DFT results

crystal; space group; method; mean Bader charge (Ba) [e]; mean Bader charge (Zr) [e]; mean Bader charge (N) [e]
monoclinic Ba5 N6 Zr2; C2/c, no. 15; r²SCAN; 1.35; 2.09; -1.82